At the HSE06+D3(BJ) level, MoF6 (R-3) shows a computed direct band gap of 6.211 eV.
According to EAM (force field), NiCoFe2 (P4/mmm) (-4.5% biaxial strain in the (110) plane) (remark: doubtful: it relaxed to a cell whose proportions differ from the given one's by over 8%) has an energy difference ΔE with respect to the unstrained lattice of 53.53 meV/atom and an average in-plane stress (σ_xx + σ_yy)/2 (tensile > 0) of -18.60 GPa.
According to PBEsol, hexagonal La2O2S (P-3m1) (+3% biaxial strain in the (0001) plane) (remark: without LO-TO splitting) has a highest optical phonon frequency at Γ of 421 cm⁻¹.
According to HSE06, Pd2Ni2Pt4Mg (Imm2) has a ΔE_f of -0.41 eV atom⁻¹.
According to SCAN+rVV10, Hf2OBr5 (I4/mmm) (remark: doubtful: it includes the strain energy of another functional's geometry) has a ΔE_f of -1.82 eV atom⁻¹.
At the HSE06 level, Mn2Cd5Ga (Pbam) (on the lattice of Mn2Zn5Ga) shows a DOS within ~0.4 eV of E_F of 0.319 states/eV per atom, a spin polarization near the Fermi level of -38.95 % and a highest spin magnetic moment among all atomic sites of 3.953 μB.
According to r²SCAN+rVV10, WTe3 (Cmcm) has a mean atomic volume of 25.7 Å³/atom.
According to HSE06, ordered Sr0.5Ca0.5TiN2 (P4mm) has a mean atomic volume of 13.9 Å³/atom.
According to AM05, WC-type ZrTe (+1.5% uniaxial strain along [1-100]) has an average Fermi velocity of 2.564 10⁵ m/s.
According to PBEsol, Ni5Pt3 (I-4m2) has a polycrystalline transverse sound velocity of 2.555 km s⁻¹ and a Debye temperature Θ_D from the average sound velocity of 369.2 K.
According to HSE06, Ni4PtPd2Fe (Pmmm) (on the lattice of FeCo2PtNi4) has a net magnetic moment μ of 0.98 μ_B/atom.
At the HSE06 level, Cu4IrTi (F-43m) (-1.2% biaxial strain in the (001) plane) shows a DOS within ~0.2 eV of E_F of 0.642 states/eV per atom, an energy difference ΔE with respect to the unstrained lattice of 3.867 meV/atom and an average in-plane stress (σ_xx + σ_yy)/2 (tensile > 0) of -4.070 GPa.
According to HSE06, InBa3O4F (I4/mcm) has a mean atomic volume of 18.1 Å³/atom.
At the PBEsol level, CoTe5 (Cmmm) shows a DOS within ~0.2 eV of E_F of 0.600 states/eV per atom.
According to MACE-MPA-0 (machine-learned potential), CuTiSiP (P4/nmm) has a wavenumber of the lowest-lying optical phonon at the Brillouin zone centre (negative if imaginary) of 99.90 cm⁻¹.
At the PET-MAD-S 1.6 (machine-learned potential) level, SnCs2Cl5Br (I4mm) shows a mean atomic volume of 32.7 Å³/atom.
According to PET-MAD-S 1.6 (machine-learned potential), PbSn3TeSe3 (Amm2) has a mean atomic volume of 29.9 Å³/atom.
At the PBEsol level, NbScBa2O6 (Amm2) (-4.5% biaxial strain in the (010) plane) shows a mean atomic volume of 13.1 Å³/atom.
According to PBEsol, ZnSiO3 (R-3c) has a computed energy band gap of 3.68 eV.
At the r2SCAN level, Nb2CaKO6 (Cmmm) shows a ΔE_f of -2.98 eV atom⁻¹.
According to rev-vdW-DF2, SiH3F2NOS (P-1) (at 0.5 GPa) has a conduction-band effective mass of 0.85 m0.
According to DD-r²SCANH, CdSiF6 (R-3) has a computed energy band gap of 11.00 eV.
According to PBEsol+DMFT, IrCo6Ge4 (P3m1) has a maximum PM-phase persistent d-shell moment of 0.785 μB, a maximum short-time (τ = 0) d-shell moment of 1.597 μB and a ratio of the quasiparticle effective mass to the band mass of 1.746.
At the r2SCAN level, UHg2 (P6/mmm) shows a ΔE_f of -0.10 eV atom⁻¹. Experiment gives UHg2 (P6/mmm) a formation enthalpy of -3.9 kcal/mol.
At the HSE06 level, In2Pd5 (Cccm) shows a computed energy band gap of 0.00 eV.
At the PET-OMat-S (machine-learned potential) level, Cu2VGe (I4/mmm) shows a Hill-averaged shear modulus G_H of 17.20 GPa, a VRH Young's modulus of 49.12 GPa, a second-order elastic constant C11 of 135.4 GPa, a second-order elastic constant C12 of 132.7 GPa, a second-order elastic constant C13 of 85.82 GPa and a second-order elastic constant C33 of 146.2 GPa.
At the SevenNet-l3i5 (machine-learned potential) level, BiSr2TlO5 (Immm) shows a mean atomic volume of 17.8 Å³/atom.
According to SCAN, HgBe3S4 (P-43m) (on the lattice of Be3HgSe4) has a computed direct band gap of 2.278 eV.
According to PET-OMat-S (machine-learned potential), Ni12CoFe3 (P4/mmm) (remark: without LO-TO splitting) has a highest optical phonon frequency at Γ of 278 cm⁻¹.
At the PET-OMat-S+D3(BJ) (machine-learned potential) level, C6H6N2O2 (Pna21) (remark: without LO-TO splitting) shows a highest optical phonon frequency at Γ of 3352 cm⁻¹.
At the PBEsol level, Ac2Sc4O8IBr (I4/mmm) shows a conduction-band effective mass of 0.81 m0.
At the r²SCAN+rVV10 level, WMo3Se3Te5 (P3m1) (remark: doubtful: the gap is so narrow that the bands may be inverted) shows a conduction-band effective mass of 0.61 m0.